First-principles data

According to PBEsol on HSE06 geometries, Moᵢ in α-Al₂O₃ (R-3c) (charge +2, spin 1, about S6 symmetry, nucleus: Al with 6 O at 1.81 to 2.03 Å, 2.88 Å from the atom with the most spin, mean of 6 alike) (remark: the isotropic part lacks core polarization) has an a_iso(²⁷Al) of 5.53 MHz and a b(²⁷Al) = (A_∥ − A_iso)/2 of 0.75 MHz.
According to CCSD(T) with measured sublimation enthalpies, the reaction 1/2 [Cu(Me-amd)]2(g) + [Al(CH3)2Cl]2(g) → Cu(s) + Al(Me-amd)Cl2(g) + Al(CH3)3(g) + CH3(g) (Me-amd: N,N'-dimethylacetamidinate) has a change in enthalpy on reaction, ΔH, at 298 K of 1.43 eV.
At the HSE06 ΔSCF on r2SCAN+rVV10 geometries level, a surface Hf atom (bonded to 5 O, and to Cl of the adsorbate; 1.7 Å below the adsorbate-free surface's top heavy atom) beside reacted HfCl4 (split into Cl3Hf (on Hf and O) and Cl (on Hf)) on clean surface of HfO₂ in the amorphous phase (θ = 0.84 nm⁻²) (remark: its lab check passed, but had no case like this; one small patch, and a learned potential made the glass; other products may be lower; less sure for a transition metal in a compound) shows a Hf 4f7/2 CLS relative to the substrate component of 0.29 eV.
According to hybrid DFT (HSE06), Agᵢ in Al₇ScN₈ (Cm) (ordered phase of the alloy) (remark: a lower state may be missing; not converged with the cell's size; less sure for a partly filled d or f shell; the host's gap may be too narrow; this method missed its lab check) has an E(+1/−1) - E_VBM of 4.55 eV and an E_CBM - E(+1/−1) of 0.80 eV.
At the HSE06 ΔSCF on r2SCAN geometries level, Be_Ga–Hᵢ in GaAs (charge 0, atom: As with 1 Be at 2.23 Å and 3 Ga at 2.45 Å, 2.2 Å from the defect) (remark: such values missed their lab check; one k-point can split like atoms by about 0.3 eV) shows an As 3d core-level binding energy shift from the defect-free crystal of -0.14 eV.
According to harmonic transition-state theory on r2SCAN+rVV10//rev-vdW-DF2, HfI₄* + SiCl₃* → HfI₃* + SiCl₃I* over Si-terminated HfSi(210), with the axes ordered b < c < a (remark: the same calculation in rev-vdW-DF2 missed its lab check on barriers; close to its periodic image, so may depend on the cell's size; the barrier may be too low, as DFT didn't follow the whole path; a much lower path may exist) has a log₁₀(k_1/s⁻¹), forward step, per site with θ = 1 for each adsorbed reactant, T = 200 °C of -6.7, a log₁₀(k_1/s⁻¹), forward step, per site with θ = 1 for each adsorbed reactant, T = 300 °C of -3.4 and a log₁₀(k_1/s⁻¹), forward step, per site with θ = 1 for each adsorbed reactant, T = 400 °C of -1.0.
At the r2SCAN on r2SCAN+rVV10 geometries level, one NH3 molecule in amorphous GeSe₂ network (one amorphous cell, at the diffusion path's bottleneck, nearest atom 2.56 Å from its center in the gas-free matrix, minimum penetrant–matrix distance H–Se 2.45 Å) (remark: not checked against measurements; a learned potential made the glass; a lower path may be missing) shows an activation energy for permeation, from the gas phase to the top of the easiest path through the glass of 0.39 eV and a diffusion barrier (highest point on the lowest-barrier path through the glass, relative to the lowest-energy site) of 0.79 eV.
According to PBE0-D3(BJ) on r2SCAN+rVV10 geometries, one triplet O2 molecule in amorphous Ta₂O₅ network (lowest-energy solute site in one amorphous cell, centred 2.5 Å from the nearest atom of the solute-free host, minimum solute–host separation r(O–O) = 2.65 Å) (remark: not checked against measurements; a learned potential made the glass; the search can miss sites where the gas takes an electron or reacts) has an incorporation energy relative to the isolated gas species (negative if bound) of -0.06 eV.
At the r2SCAN+rVV10 level, the removal of one surface atom as H2O(g) on α-quartz SiO2(10-10) with 7.6 vicinal silanols per nm², after adsorbing 0.8 HF per nm² (1.31 nm² surface cell) (remark: not checked against measurements; an upper bound) shows a minimum removal energy over the sites sampled, any ligands coming from the surface of 0.67 eV.
At the harmonic transition-state theory on RPBE//rev-vdW-DF2 level, the dissociation of adsorbed SiH₃Cl into adsorbed SiH₃ and Cl on the O-covered, Si-terminated Mo₃Si(110) surface (17.0 O nm⁻²) (surface cell area 1.35 nm²) (remark: the layer has a lower arrangement that the search missed; the barrier may be too high, as the path starts above the reactants' lowest state; the surface itself rearranges; counts from the reactant's rearranged layer; the top may be too high, as its layer is in a higher form than the reactant's; the search may have missed a lower arrangement of the layer; may include a further rebuilding of the surface) shows a log10 γ (reaction probability per gas-phase collision with the surface, no blocking by the layer, 300 °C) of -35.4.
According to HSE06 on r2SCAN geometries, a Zn atom (bonded to 4 O; 3.38 Å from the defect) at an O vacancy (charge 0; the missing O was bonded to 3 Ga and 1 Zn; nearest metals Ga at 1.6 Å, Ga at 1.7 Å, Ga at 2.1 Å, Zn at 2.4 Å and Ga at 3.1 Å) in amorphous Ga-Zn oxide (Ga:Zn = 1:2) (remark: such values missed their lab check; a learned potential made the glass; the sign means little, as η is near 1) has a ⁶⁷Zn NQCC (C_Q) of 19.5 MHz.
At the HSE06 ΔSCF level, an O atom (bonded to 3 Al at 1.81 to 1.97 Å; 1.6 Å from the defect's centre; 3.4 Å into the amorphous Al2O3 from the interface at the N face (000-1) of GaN) at interstitial H (charge +1; 2.1 Å into the amorphous Al2O3 from the interface at the N face (000-1) of GaN) in a stack of Al2O3 on GaN(0001) (remark: atoms' shifts narrowly missed their lab check; one small model of the interface; the glass has partly ordered; includes a wider rearrangement of the stack) shows an O 1s core-level shift (CLS) referenced to the same atom in the defect-free cell of 1.11 eV.
According to r2SCAN+rVV10 on rescaled PBEsol geometries, adsorbed atomic C on the (110) surface of W (Im-3m) (unreconstructed, with the step along [1-11], on the vicinal (5 4 -1) surface with terraces 11.6 Å wide, one C per 8.2 Å of step) (remark: this method missed its lab check) has an E_terrace − E_step (total energies at the most stable site of each kind, positive if the step is preferred) of -0.23 eV, a change in step energy per unit length on moving C from the terrace to the step of 28 meV/Å, a dilute-limit Boltzmann estimate of log10(best step site occupancy/best terrace site occupancy) at 25 °C of -3.9, a dilute-limit Boltzmann estimate of log10(best step site occupancy/best terrace site occupancy) at 200 °C of -2.4 and a dilute-limit Boltzmann estimate of log10(best step site occupancy/best terrace site occupancy) at 400 °C of -1.7.
According to HSE06 ΔSCF on r2SCAN geometries, an O atom (neighbours Zn at 1.88 Å (which has 4 O), Zn at 1.91 Å (3 O), Zn at 1.97 Å (4 O); 2.32 Å from the defect) at an O vacancy with one H 3.4 Å away (charge -1; as H on metal; the missing O was bonded to 4 Zn; the metals nearest to the vacant site are In at 1.8 Å, Zn at 1.9 Å, Zn at 1.9 Å, Zn at 2.7 Å and Zn at 3.1 Å) in amorphous indium zinc oxide with an atomic In:Zn ratio of 1:3 (remark: not checked against measurements; a learned potential made the glass; it may ionize in a larger cell; metals trap two of the electrons, and in HSE06 such forms are almost never as stable as charge +1; without the cell's charged background, about 0.2 eV higher per unit of positive charge) has an O 1s XPS binding energy shift vs. the mean over O atoms in the defect-free film of -1.40 eV.
At the DD-PBE0 on r2SCAN geometries level, an extra Ag atom in porous organosilicate dielectric (SiCOH) with 2 CH3 : 3 Si (average of the lowest-energy sites of the cells) (remark: not checked against measurements; the glass is a bond-switching model) shows an E(+1/0) - E_VBM of 6.57 eV and an E(0/−1) - E_VBM of 7.91 eV.
According to binary-encounter-Bethe (BEB) theory on G0W0 levels//ωB97X-D3(BJ), gaseous SeMe(OSiMe3) (name: methyl(trimethylsiloxo)selenium) (remark: not checked against measurements) has an energy of the electron-impact ionisation cross-section maximum of 70 eV.
At the r2SCAN on HSE06 geometries level, Fe_Y in cubic Y₂O₃ (Ia-3) (charge -1, spin 2, on the Y site with 6 O at a mean 2.28 Å, about Ci symmetry) shows a total iron spin population of 3.72 electrons, a total oxygen spin population of 0.27 electrons and a total yttrium spin population of 0.01 electrons.
At the PBEsol (partly with r2SCAN force constants) + T-matrix and Boltzmann transport level, Feᵢ in C (Fd-3m) (defect charge +2, concentration 1e20 cm⁻³, carrier-phonon scattering not included) (remark: the same calculation in r2SCAN missed its lab check on dopants that give free carriers; from a small supercell, whose images affect the defect strongly) shows a κ_ph at 300 K for a 20 nm phonon-boundary scattering length of 54.5 W/(m·K), a κ_ph at 300 K for a 100 nm phonon-boundary scattering length of 115 W/(m·K) and a κ_ph at 300 K for a 1000 nm phonon-boundary scattering length of 172 W/(m·K).
According to rev-vdW-DF2, the transition state for diffusion of P into the Mo(111) surface (1.9 P atoms/nm², between its most stable site on the surface and that 2.15 to 4.3 Å deep) (remark: run without spin, though it may be magnetic; the saddle leads to a state with a displaced host atom) has a P height above the topmost atoms of the clean surface of -4.17 angstrom, a P–Mo NN distance of 2.20 angstrom and a P Bader charge of -0.88 e.
At the RPBE level, a single W adatom at a close-packed step of Ta(110) (remark: the same calculation in r2SCAN+rVV10 missed its lab check on metal adatoms) shows a step-foot adsorption energy, E_ads = E(slab+atom) − E(slab) − E(atom) of -6.955 eV.
At the DFT (r2SCAN) level, Ni_Os in Os (P6₃/mmc) (remark: not checked against measurements) shows a Ni defect formation energy (reference: elemental bulk Ni) of 0.74 eV.
According to hybrid DFT (HSE06), W_Si in Si (charge -1, spin 1/2, about D2d symmetry, nucleus: Si with 4 Si at 2.35 to 2.36 Å, 5.95 Å from the atom with the most spin, mean of 4 alike) (remark: the isotropic part lacks core polarization) has an isotropic hyperfine interaction with the ²⁹Si nucleus of -2.17 MHz and a ²⁹Si anisotropic hyperfine parameter b (with A∥ = a + 2b) of -0.41 MHz.
At the r2SCAN with HSE06 band edges + a polaron self-interaction correction level, Cu_Mg in Zn₇MgSe₈ (F-43m) (ordered phase of the alloy) (remark: such peaks were too low in GaN; this method missed its lab check on levels) shows a luminescence band maximum for radiative capture of an electron by the defect with charge 0 of 1.03 eV.
At the PBEsol ΔSCF on r2SCAN+rVV10 geometries level, an F atom (bonded to C; one of 6 alike) of intact adsorbed hexafluoroacetylacetone (enol) on adsorbate-free Ge(100) with buckled Ge-Ge dimers in a p(2×2) arrangement (θ = 0.78 nm⁻²) (remark: not checked against measurements) shows a F 1s binding energy shift with respect to F bonded to C in Hhfac vapor, average of 6 like atoms of -2.26 eV.
According to PBEsol on r2SCAN geometries, La interstitial in a-HfO₂ (in charge state +3, E_F = (E_VBM + E_CBM)/2, averaged over the most favourable site per cell) (remark: not checked against measurements; a learned potential made the glass) has a formation energy in the La-rich limit (bulk La reference) of -4.24 eV and an insertion energy relative to an isolated La atom of -8.98 eV.
According to HSE06 on r2SCAN geometries, an O atom (bonded to 2 In and 2 Zn; 2.85 Å from the defect) at interstitial H (charge -1; as H on metal; nearest metals In at 1.9 Å, In at 1.9 Å, In at 3.2 Å, In at 3.2 Å and In at 3.5 Å) in amorphous indium zinc oxide with an atomic In:Zn ratio of 5:1 (remark: such values missed their lab check; a learned potential made the glass; usually not the lowest form at this charge; includes a lasting rearrangement of the glass) has a nuclear quadrupole coupling constant C_Q of ¹⁷O of 1.89 MHz.
According to rev-vdW-DF2, the transition state for O diffusion into Al-terminated Al₃Ti(110) (O coverage 5.7 nm⁻² (4 per cell), least strongly bound atom between its lowest-energy surface and subsurface (depth ≤ 2.15 Å) sites, others stay on the surface) (remark: the highest saddle may be that of a move along the surface; the saddle leads to a state with another adatom moved) has a maximum displacement d_max of any host atom in response to all O in the supercell of 0.60 angstrom.
According to RPBE//rev-vdW-DF2, the surface step NiCl₂* → NiCl* + Cl* on the Ni termination of δ-Ni₂Si(100) (cell axes b < a < c) covered beforehand with 7.6 CH₃ per nm² (surface cell area 1.05 nm²) (remark: this method puts whole depositions too far uphill; the surface itself rearranges; the layer rearranges into a higher form than its reference, and a lower one may exist; the search may have missed a lower arrangement of the layer) has a ΔE_rxn (species adsorbed separately) of -0.67 eV.
According to hybrid DFT (HSE06), near-interface O vacancy in SiO₂/Si(110) (at a depth of 2.4 Å in amorphous SiO₂ from interface 1, 2-fold coordinated by Si) (remark: one site in one model; one charge is only metastable; not converged with the cell's size; this method missed its lab check; includes rebonding) has a ΔQ = (Σ m_i ΔR_i²)^½ between charge states +2 and 0 of 17.4 amu^½ Å.
At the RPBE level, a regular Si-Ge bond near the interface of SiO2 on Ge(001) (0.2 Å into the amorphous SiO2 from interface 2, total charge 0, reaction: Si-Ge + HF → Si-F + H-Ge) (remark: one path at one site in one model; an end point may not be fully relaxed; not checked against measurements) shows an E_TS − E_FS of 1.47 eV.
According to r2SCAN+rVV10//rev-vdW-DF2, H₂O* → OH* + H*, Ru(10-15), 2.4 Me-amd nm⁻² precoverage (1.69 nm² cell, Me-amd: N,N'-dimethylacetamidinate) (remark: the same calculation in rev-vdW-DF2 missed its lab check on clean surfaces' barriers; the clean surface's cell may differ in width) has a change in transition-state energy from the clean surface, with both energies relative to the gas of 0.38 eV.
At the transition-state theory on ωB97M-V//r2SCAN+rVV10 level, the ligand transfer F* + SiCl2(CH3)2 → Cl* + SiFCl(CH3)2, which hands Cl to a top Ga atom (originally bonded to 5 F) on GaF₃ in amorphous form (1.39 nm² surface cell) (remark: r2SCAN+rVV10 missed its lab check on barriers; one site of one small amorphous model) shows a log10 of the rate per empty site in s⁻¹ for gas-phase reactant at 1 Torr crossing the barrier at 150 °C of 3.0, a log10 of the rate per empty site in s⁻¹ for gas-phase reactant at 1 Torr crossing the barrier at 250 °C of 2.5, a log10 of the rate per empty site in s⁻¹ for gas-phase reactant at 1 Torr crossing the barrier at 350 °C of 2.1, a common logarithm of the elementary-step rate constant in s⁻¹ at 150 °C, referenced to the adsorbed state of 8.8, a common logarithm of the elementary-step rate constant in s⁻¹ at 250 °C, referenced to the adsorbed state of 9.4 and a common logarithm of the elementary-step rate constant in s⁻¹ at 350 °C, referenced to the adsorbed state of 9.9.